Computed values

[PBE] ZnSnI4Br2, atomically thin sheet (remark: doubtful: it includes the strain energy of another functional's geometry): energy of mixing from ZnSnBr6 and ZnSnI6 as such sheets = 3.427 meV/atom